hexagonal Ti<sub>2</sub>AlC (0001)/cubic AgSbF<sub>6</sub> (110) junction by r²SCAN+rVV10 => shortest interatomic distance across the interface 2.08 Å, interface dipole potential step ΔV -1.01 eV